First-principles data

bare Ru(0001), reaction BuCN → C5H8N* + H* (by C-H scission; BuCN = pentanenitrile), 1.01 nm² cell; RPBE//r2SCAN+rVV10 (remark: r2SCAN+rVV10 missed its lab check on barriers); reaction barrier from the adsorbed state 1.02 eV; apparent activation energy relative to the separated reactants 0.43 eV